Computed values

* BaSrScSbO6 (space group F-43m): r²SCAN+D3(BJ) (remark: doubtful: the cell and its end members may not have kept one structure) ΔH_mix relative to Ba₂ScSbO₆ (Fm3̄m) and Sr₂ScSbO₆ (Fm3̄m) 5.366 meV atom⁻¹